Computed values

clean CoSi2(111) surface with Si–Co–Si trilayer termination, surface Co atom (bonded to 7 Si, and to B of the adsorbate; 0.6 Å below the adsorbate-free surface's top heavy atom) beside intact adsorbed BCl3, coverage 0.91 per nm² by r2SCAN+rVV10 (remark: at best metastable, as a reacted form is lower) => shortest Co–Si bond length 2.25 Å, maximum bond distance r_max(Co–Si) 2.36 Å, distance from surface Co to the bonded B atom of the adsorbate 2.01 Å
amorphous oxide with a metal composition of In:Ga:Zn = 2:1:2, In atom (neighbours O at 2.09, 2.12, 2.19, 2.24, 2.35 and 2.49 Å; nearest metal Zn at 2.97 Å; 4.72 Å from the defect) at an O vacancy (charge +1; the missing O was bonded to 1 In and 2 Ga; nearest metals Ga at 1.6 Å, Ga at 2.0 Å, In at 2.5 Å, Zn at 3.4 Å and Zn at 3.5 Å) by r2SCAN (remark: a learned potential made the glass; the structure isn't a minimum in HSE06; it may ionize in a larger cell; this form is never the stable one in HSE06) => s-projected atomic spin population (PAW sphere) 0.002 electrons, p contribution to the atom's net spin in its projector augmented-wave (PAW) sphere 0.001 electrons, atomic d spin population ρd within the PAW radius 0.000 electrons